Calculated properties

Formula  Space group  Case  Method  Remark  Result
InMoO3  R3c, #161  -  r2SCAN+U  -  rigidity modulus 69 GPa; Young's modulus E 185 GPa
LiCa3Ni8O16  P1, #1  -  r2SCAN  -  heat of formation -1.6 eV per atom
(01-15) TlBi3Te2I6 surface  R-3m, #166  -  r2SCAN+rVV10  -  γ_surf 0.2 J/m2
RaSiO3  P212121  -  r2SCAN  -  net spin moment 0.0 μB per atom
(0001) ordered Ga1.25Al1.75O4 surface  P6_3/mmc, #194  alternative termination  r2SCAN  may be polar  γ_surf 0.9 J/m2
KBeP  Pnma, #62  temperature: 300  Boltzmann equation in PET-MAD, on a structure that the potential relaxed and DFT didn't  -  average lattice thermal conductivity at room temperature from the Boltzmann transport equation with a machine-learned potential 4.15 W/mK; MLIP-BTE lattice thermal conductivity κL in the best-conducting direction at room temperature 9.98 W/mK; MLIP-BTE phonon thermal conductivity at room temperature, minimised over all directions 1.21 W/mK; max-to-min anisotropy ratio of the phonon thermal conductivity at room temperature from BTE calculations with a machine-learned force field 8.22; isotopically pure mean κL at room temperature (MLIP, BTE) 4.16 W/mK; average phonon linewidth-to-frequency ratio at room temperature from the Boltzmann transport equation with a machine-learned interatomic potential 2.10 %
Mg2PbAs2  Pnma, #62  -  r2SCAN+rVV10  -  atomic volume 26 Å³/atom
YAlSe2S  Pnma, #62  -  evGW0  -  calculated band gap 3.0 eV
TaMo3  P4/mmm, #123  spin-orbit: if heavy  the Boltzmann equation for a metal (r2SCAN, scaled by Ziman's formula, with PBEsol's spin-orbit correction)  -  phonon-limited electrical resistivity at 77 K from the Ziman formula 0.55 micro-ohm cm
Sr21La6O26  Fm-3m, #225  -  r2SCAN  -  ρ_calc 5.54 g/cm3; formation energy with respect to competing phases 68 meV atom⁻¹; E_coh 5.43 eV per atom; density of states at the Fermi level 0.04 per eV per atom
InAl2F9  P321, #150  -  HSE06  -  calculated Eg^dir 8.00 eV; calculated band gap including spin-orbit coupling 7.84 eV
Sc2ZrGeN  Cmcm, #63  -  r2SCAN  -  heat of formation -1.3 eV per atom
HfTiAl5Si  Pmm2, #25  -  r2SCAN  -  atomic volume 16 Å³/atom
ordered Mg0.5Cd0.5Sb2  C222_1, #20  -  HSE06  -  calculated band gap 0.4 eV
ordered MgSe0.5S0.5  R-3m, #166  -  r2SCAN+rVV10  -  atomic volume 19 Å³/atom
YSbO4  C2/c, #15  -  r2SCAN  -  net spin moment 0.0 μB per atom